## Ni$_2$Pd$_3$ in C2/c, (1 1 0) surface, d$_{slab}$ = 8.2 Å
r²SCAN results
remark: doubtful
density of states N(E) averaged over approximately E$_F$ ± 0.2 eV: 0.719 states/eV per atom

## MnPt$_2$Zn$_8$ in Immm, (0 1 0) surface, d$_{slab}$ = 3.5 Å
HSE results
remark: not the ground state
density of states N(E) averaged over approximately E$_F$ ± 0.2 eV: 0.424 states/eV per atom
largest local spin magnetic moment μ$_{spin}$: 4.585 μB

## Hf$_2$MoRu in P4/mmm
r2SCAN+SOC results
density of states N(E) averaged over approximately E$_F$ ± 0.2 eV: 0.765 states/eV per atom
⟨v$_F$⟩: 5.365 10⁵ m/s

## IrNi$_2$ in I4/mmm, (0 0 1) surface, d$_{slab}$ = 20.6 Å
rVV10 results
density of states N(E) averaged over approximately E$_F$ ± 0.2 eV: 1.729 states/eV per atom

## Cu$_5$Rh in P4/mmm, (1 1 0) surface, d$_{slab}$ = 7.3 Å
vdW-DF-cx results
remark: doubtful
density of states N(E) averaged over approximately E$_F$ ± 0.2 eV: 0.847 states/eV per atom

## Au$_3$Co$_2$Hf$_3$ in P$\bar{6}$2m, (10$\bar{1}$0) surface, d$_{slab}$ = 18.0 Å
N12 results
density of states N(E) averaged over approximately E$_F$ ± 0.2 eV: 0.626 states/eV per atom

## HfN$_2$Sc in R$\bar{3}$m, (11$\bar{2}$0) surface, d$_{slab}$ = 9.5 Å
r²SCAN results
density of states N(E) averaged over approximately E$_F$ ± 0.2 eV: 0.450 states/eV per atom

## Cu$_2$Si in P$\bar{6}$2m
GGA-PBEsol results
density of states N(E) averaged over approximately E$_F$ ± 0.2 eV: 0.233 states/eV per atom

## C$_2$PSbTi$_4$ in P$\bar{6}$m2, (11$\bar{2}$0) surface, d$_{slab}$ = 6.3 Å
r²SCAN results
density of states N(E) averaged over approximately E$_F$ ± 0.2 eV: 0.540 states/eV per atom

## CoPtCu4 in P-3m1, (10-10) surface, 4.5 Å film
optPBE-vdW results
density of states N(E) averaged over approximately E$_F$ ± 0.2 eV: 0.770 states/eV per atom
near-E$_F$ spin polarization: -43.20 %
largest local spin magnetic moment μ$_{spin}$: 1.688 μB

## InNiPdY, (110) thin film, approximately 9 Å thick, with Pb on the outermost In sites
r²SCAN results
density of states N(E) averaged over approximately E$_F$ ± 0.2 eV: 0.652 states/eV per atom

## WPd4 in R-3m
r2SCAN+SOC results
density of states N(E) averaged over approximately E$_F$ ± 0.2 eV: 1.049 states/eV per atom

## Mg$_3$N$_3$W in Cmcm, (0 0 1) surface, d$_{slab}$ = 6.6 Å
HSE results
density of states N(E) averaged over approximately E$_F$ ± 0.2 eV: 0.205 states/eV per atom

## AlBa$_2$Pt$_2$ in R$\bar{3}$m
HSE results
density of states N(E) averaged over approximately E$_F$ ± 0.2 eV: 0.580 states/eV per atom

## BiIn in P4/nmm, (1 0 0) surface, d$_{slab}$ = 7.3 Å
r2SCAN+D3(BJ) results
remark: doubtful
density of states N(E) averaged over approximately E$_F$ ± 0.2 eV: 0.491 states/eV per atom

## SrNi2P2 in I4/mmm, (100) surface, 11.7 Å film
GGA-PBEsol results
density of states N(E) averaged over approximately E$_F$ ± 0.2 eV: 0.719 states/eV per atom